Computed values

crystal, system, method, remark, result
"hydroxylated anatase TiO2(001), with 4.7 terminal OH per nm²", "C atom (bonded to 2 H, C and P) of intact adsorbed BuPO3H2, coverage 0.78 per nm²", r2SCAN+rVV10, the real surface's full reconstruction is left out, bonded C–H distance 1.09 Å; C–C bond length 1.54 Å; bonded C–P distance 1.78 Å; vertical position with respect to the top non-H surface atom prior to adsorption 2.8 Å
"fluorinated monoclinic HfO2(-111), with 18.3 F per nm²", "C atom (bonded to 3 H and C; one of 6 alike) of intact adsorbed SiH2(NHtBu)2, coverage 0.76 per nm²", r2SCAN+rVV10, "the surface is metastable, as it has a lower form; a bond of the surface opens", bonded C–H distance 1.09 Å; C–C bond length 1.53 Å; vertical position with respect to the top non-H surface atom prior to adsorption 2.0 Å
pristine Co(0001), "C atom (bonded to H and 2 C, and to Co of the surface; one of 2 alike) of intact adsorbed RuCp2, θ = 1.19 nm⁻²", r2SCAN+rVV10, "partly dissociated, with a bond stretched by over 18%; at best metastable, as a reacted form is lower", bonded C–H distance 1.08 Å; minimum bond distance r_min(C–C) 1.42 Å; length of the longest carbon–carbon bond 1.49 Å; bond length between adsorbate C and surface Co 2.09 Å; vertical position with respect to the top non-H surface atom prior to adsorption 2.2 Å
amorphous Al2O3 with 7.2 OH groups/nm², "C atom (in a molecule with no bond to the surface; bonded to 3 H and Pt; one of 3 alike) of intact adsorbed Pt(MeCp)Me3, θ = 0.90 nm⁻²", r2SCAN+rVV10, "one small patch, and a learned potential made the glass; the surface is metastable, as it has a lower form", bonded C–H distance 1.09 Å; bonded C–Pt distance 2.06 Å; vertical position with respect to the top non-H surface atom prior to adsorption 3.2 Å
amorphous SiO2 with 4.1 OH groups/nm², "C atom (in a molecule with no bond to the surface; bonded to 3 H and C) of intact adsorbed HNEtMe, θ = 0.69 nm⁻²", r2SCAN+rVV10, "one small patch, and a learned potential made the glass; the surface is metastable, as it has a lower form; at best metastable, as a reacted form is lower", bonded C–H distance 1.09 Å; C–C bond length 1.51 Å; vertical position with respect to the top non-H surface atom prior to adsorption -1.8 Å
"fluorinated bixbyite Y2O3(111), with 3.1 bridging F per nm²", "C atom (in C3H9Si; bonded to 3 H and Si; C-Si 1.85 Å) of reacted SiMe3Cl (split into C3H9Si (on O) and Cl (on Y)), coverage 0.52 per nm²", r2SCAN+rVV10, other products may be lower, bonded C–H distance 1.09 Å; vertical position with respect to the top non-H surface atom prior to adsorption 2.1 Å
amorphous Ta2O5 with 4.7 OH per nm², "C atom (in C8H19N2Ta; bonded to 2 H, N and C; C-N 1.47 Å, C-C 1.52 Å) of the adsorbed product of the step O-H* + O-Ta(NtBu)(NEt2)2* → (O)2Ta(NtBu)(NEt2)* + HNEt2 (earlier: Ta(NtBu)(NEt2)3 binds at O-H and loses NEt2 as HNEt2), coverage 0.79 per nm²", r2SCAN+rVV10, "one small patch, and a learned potential made the glass; the surface is metastable, as it has a lower form; the product may have lower forms", bonded C–H distance 1.10 Å; vertical position with respect to the top non-H surface atom prior to adsorption -1.2 Å